Simulation summary

| Formula | Space group | System | Method | Result |
|---|---|---|---|---|
| Sc₂AgIn₅ | Pbam, orthorhombic | - | r2SCAN meta-GGA | volume 21.6 Å³/atom |
| Hf₂SnP | R3m, rhombohedral | - | r2SCAN meta-GGA | reflectance (450 nm) 48 %; reflectance (550 nm) 48 %; reflectance (633 nm) 49 %; reflectance (650 nm) 49 % |
| Ta₂MnFe | Fm3̄m, cubic | - | r2SCAN meta-GGA | energy of formation -0.07 eV/atom |
| C₈H₃ClN₄S₄ | P2₁/c, monoclinic | - | r2SCAN+rVV10 | energy of formation 0.28 eV/atom |
| Rb₂CeSe₃ | C2/m, monoclinic | - | r2SCAN+rVV10 | energy above hull 2 meV/atom; cohesive energy 4.07 eV/atom; density 4.53 g/cm³ |
| YZnCl5 | C2/c | - | r2SCAN+rVV10 | electrons per atom (filled shells, Y 4d) 1.6; electrons per atom (filled shells, Zn 3d) 10; band centre from the valence band top (filled shells, Zn 3d) -4.82 eV; electrons per atom (filled shells, Cl 3p) 5.5; band centre from the valence band top (filled shells, Cl 3p) -1.31 eV |
| CaSn5 | Cmmm | 119Sn Mössbauer spectrum | r2SCAN meta-GGA | mean isomer shift against CaSnO3 or SnO2 2.50 mm/s |
| Hf₂ZnGe | P2₁/m, monoclinic | - | r2SCAN meta-GGA | mean interband ε2 from 800 to 2500 nm 21 |
| NbFeCoIr | Pmmm, orthorhombic | - | r2SCAN meta-GGA | energy of formation -0.21 eV/atom |
| Cs2NiBrCl6 | I4/mmm | - | r2SCAN+U+rVV10 | quadrupole coupling size (Ni) 50.9 MHz; highest NQR line (Ni) 25.4 MHz; field gradient Vzz (Br) 117 ×10²¹ V/m²; field gradient's asymmetry (Br) 0.00; quadrupole coupling size (Br) 876 MHz; highest NQR line (Br) 438 MHz |
| C₉H₉BrO | P2₁/c, monoclinic | - | r2SCAN+rVV10 | theoretical least direct gap 4.18 eV |
| GeH3Cl | Cmc21 | - | r2SCAN+rVV10 | volume 15.6 Å³/atom |
| C₁₆H₁₂N₂OS | P1̄, triclinic | - | r2SCAN+rVV10 | energy above hull 235 meV/atom; cohesive energy 5.23 eV/atom; density 1.45 g/cm³ |
| Ca₅Ga₂P₆ | Pbam, orthorhombic | - | HSE06 hybrid DFT | theoretical band gap 0.94 eV |
| Eu₂FeH₆ | Fm3̄m, cubic | - | r2SCAN meta-GGA | electron density of states mass 2.6 m_e; effective density of conduction states at 300 K 1.1e+20 per cm³; distance to the next conduction band of its spin 0.46 eV; distance to the conduction bottom of the other spin 0.24 eV; hole density of states mass 45 m_e; effective density of valence states at 300 K 7.5e+21 per cm³ |
| LaZn₅ | Cmmm, orthorhombic | - | r2SCAN meta-GGA | field gradient Vzz (La) 5.18 ×10²¹ V/m²; field gradient's asymmetry (La) 0.47; quadrupole coupling size (La) 25.8 MHz; highest NQR line (La) 5.40 MHz |
| NiPt₅ | C2/m, monoclinic | - | r2SCAN meta-GGA | states at the Fermi level per eV per atom of its element (Ni 3d) 0.84; states at the Fermi level per eV per atom of its element (Pt 5d) 1.03 |
| CaLa₃Cu₄ | P4/mmm, tetragonal | - | r2SCAN meta-GGA | colour CIELAB (L*) 76; colour CIELAB (a*) -6; colour CIELAB (b*) -1; colour CIELAB (C*) 6 |
| BaZnBe2(BO3)2F2 | P-3 | - | GW (G₀W₀@r2SCAN) | theoretical band gap 8.58 eV |
| Ba₂AuZn₄Al₃ | P4̄m2, tetragonal | - | r2SCAN meta-GGA | field gradient Vzz (Ba) -3.08 ×10²¹ V/m²; field gradient's asymmetry (Ba) 0.69; quadrupole coupling size (Ba) 17.6 MHz; highest NQR line (Ba) 9.44 MHz |
| C2H3AgN3O4Re | P-1 | - | r2SCAN+rVV10 | hole density of states mass 8.4 m_e; effective density of valence states at 300 K 6.1e+20 per cm³; distance to the next valence band 0.00 eV |
| Cr₂NiRh₆ | C2/m, monoclinic | - | r2SCAN meta-GGA | field gradient Vzz (Cr) -1.00 ×10²¹ V/m²; field gradient's asymmetry (Cr) 0.40; quadrupole coupling size (Cr) 3.62 MHz; highest NQR line (Cr) 1.86 MHz; field gradient Vzz (Ni) -1.73 ×10²¹ V/m²; field gradient's asymmetry (Ni) 0.38 |
| Ca₂NpO₅ | C2/c, monoclinic | - | r2SCAN meta-GGA | sizes of spin moments (with spin-orbit coupling, Np) 0.90 μB; net spin moment (with spin-orbit coupling) 0.94 μB per formula unit |
| Ce₂Ni₂Zn | Immm, orthorhombic | - | r2SCAN meta-GGA | log moment slope with log volume 4.69; hydrostatic bulk modulus 64.9 GPa |
| Pd7Au | Fm-3m | - | r2SCAN meta-GGA | states at the Fermi level 1.23 per eV per atom |
| ScZrCoGe2 | C2/m | - | r2SCAN meta-GGA | energy of formation -0.76 eV/atom |
| RbMnH4 | C2/m | - | HSE06 hybrid DFT | theoretical band gap 0.76 eV |
| C₁₁H₈IN₃O | P1̄, triclinic | - | r2SCAN+rVV10 | hole mass (at 3° from [1−11]) 1.2 m_e; hole mass (at 16° from b) 5.5 m_e |
| TmOI | P4/nmm, tetragonal | - | r2SCAN+rVV10 | distance to the next valence band 0.00 eV |
| Ac₂SF₄ | R3̄m, rhombohedral | - | HSE06 hybrid DFT | theoretical band gap 5.29 eV |
| ScGaTe₂ | R3̄m, rhombohedral | - | r2SCAN+rVV10 | states at the Fermi level per eV per atom of its element (Sc 3d) 0.36; states at the Fermi level per eV per atom of its element (Ga 4s) 0.017; states at the Fermi level per eV per atom of its element (Ga 4p) 0.005; states at the Fermi level per eV per atom of its element (Te 5s) 0.002; states at the Fermi level per eV per atom of its element (Te 5p) 0.024 |
| Cs₂InTiBr₆ | C2/m, monoclinic | - | r2SCAN+U+rVV10 | energy above hull 51 meV/atom; density 3.99 g/cm³ |